Simulation summary

CuRuTaTi [P4mm, #99]; SCAN (remark: doubtful: it includes the strain energy of another functional's geometry); E_form -0.3 eV/atom
HfPtSe6Ti [P3m1, #156]; PBE+D3(BJ); E_form -0.9 eV/atom
Sc2ZnO4 [Fd-3m]; PBE; E_form -2.9 eV/atom
A15 vanadium-gallium [Pm-3n, #223]; WC (remark: doubtful: it includes the strain energy of another functional's geometry); E_form -0.2 eV/atom
Al2NbO12Sr4Ta [I4/mmm, #139]; MACE-MPA-0 (machine-learned potential); E_form -3.1 eV/atom
Cr2N2NbTa [P4mm, #99]; PET-OMat-S (machine-learned potential); E_form -0.7 eV/atom
Ag2FBr [Amm2]; PET-MAD-S 1.6 (machine-learned potential); E_form -0.8 eV/atom
AsCoO5Sr [C2, #5]; PBE+U; E_form -2.1 eV/atom